{"compound": "bixbyite Y2O3", "system": "complex of a F-on-O substitution and interstitial H (F(O)–H(i)), q = -1, S = 1/2, approximately C1 symmetry", "method": "DD-PBE0 on HSE06 geometries", "combined contribution of all fluorine atoms to the net spin magnetisation [electrons]": 0.00, "combined contribution of all hydrogen atoms to the net spin magnetisation [electrons]": 0.00, "combined contribution of all oxygen atoms to the net spin magnetisation [electrons]": 0.37, "combined contribution of all yttrium atoms to the net spin magnetisation [electrons]": 0.62}